Computed values

Calculations on Ta(CH3O)4(NH3) adsorbed on N-terminated ε-TaN(10-11) with rev-vdW-DF2 yield a d(Ta_ads–N_surf), shortest of 2.20 Å, a nearest-neighbor distance from adsorbate Ta to surface Ta of 2.92 Å, a d(O_ads–Ta_surf), shortest of 2.07 Å, a longest Ta-O bond length in the adsorbate of 2.20 Å, a longest C-O bond length in the adsorbate of 1.44 Å and a Ta-N bond length of the adsorbed species of 2.27 Å.

Calculations on the surface reaction CH3* → CH2* + H* on aluminum-terminated D023-ZrAl3(110) with harmonic transition-state theory on RPBE//rev-vdW-DF2 yield a log10 kf(200 °C) in s⁻¹ of -1.8, a log10 kf(300 °C) in s⁻¹ of 0.6, a log10 kf(400 °C) in s⁻¹ of 2.3 and a base-10 logarithm of the per-site reverse rate constant in s⁻¹ at 300 °C and unit coverages of 0.4.